compound & system & method & remark & surface energy [J/m²] \\
\hline
polar orthorhombic ZrO$_2$ (Pca2_1) (110) surface & polar axis c, with water at a chemical potential of -1.5 eV from a free molecule's energy at 0 K, lowest termination found & r2SCAN+rVV10 & this method missed its lab check & 1.49 \\
the (110) surface of zinc blende (F-43m) AlN & with water at a chemical potential of -1.0 eV from a free molecule's energy at 0 K, lowest termination found & r2SCAN+rVV10 & this method missed its lab check & -0.13 \\
the (001) surface of monoclinic (P21/c) HfO2 & bare, lowest termination found & r2SCAN+rVV10 & not checked against measurements & 1.95 \\
(101) surface of tetragonal (P42/nmc) Hf0.5Zr0.5O2 & indexed on the primitive cell, bare, lowest termination found & r2SCAN+rVV10 & not checked against measurements & 1.51 \\
(111) surface of cubic (fluorite, Fm-3m) CeO2 & bare, lowest termination found & r2SCAN+rVV10 & not checked against measurements & 1.06 \\
(112) surface of anatase (I41/amd) TiO2 & with water at a chemical potential of -1.0 eV from a free molecule's energy at 0 K, lowest termination found & r2SCAN+rVV10 & this method missed its lab check & 0.80 \\